Computed values

1. AlB2N2P (space group No. 156): DFT-PBE (remark: doubtful) hole mass (harmonic mean over directions) 0.380 m_e
2. Ti2LaLiO6 (space group No. 121): BLYP hole mass (harmonic mean over directions) 2.278 m_e
3. MgSn5O6 (space group P4mm): rev-vdW-DF2 hole mass (harmonic mean over directions) 1.343 m_e
4. YAlO3 (space group I4/mcm): MS2 (remark: doubtful) hole mass (harmonic mean over directions) 1.998 m_e
5. MgO (space group Fm-3m), +3% uniaxial strain along [111], other dimensions held: DFT-PBE hole mass (harmonic mean over directions) 0.841 m_e, energy relative to the unstrained cell 8.700 meV/atom, uniaxial stress, positive in tension 9.813 GPa
6. MgZn3S4 (space group Pmm2), +1% biaxial strain in the (001) plane: DFT-PBE hole mass (harmonic mean over directions) 0.499 m_e, energy relative to the unstrained cell 0.962 meV/atom, mean in-plane stress, positive in tension 0.730 GPa
7. beta-Si3N4 (space group P63/m), +1.5% shear strain between [1-100] and [11-20]: DFT-PBE hole mass (harmonic mean over directions) 1.035 m_e, energy relative to the unstrained cell 0.810 meV/atom, shear stress 1.660 GPa
8. Ca3PbF8 (space group P4/mmm), +3.6% shear strain between [110] and [001]: DFT-r2SCAN hole mass (harmonic mean over directions) 3.112 m_e, energy relative to the unstrained cell 1.806 meV/atom, shear stress 1.123 GPa